First-principles data

orthorhombic CsVO3 in No. 57 / DFT (r2SCAN) / bulk modulus B 25 GPa; vs expt.: bulk modulus 62.9 GPa (single crystal, isothermal, linear P-V fit, single-crystal XRD)
tetragonal MgS in No. 75 / hybrid DFT (HSE06) / calculated energy gap 3.00 eV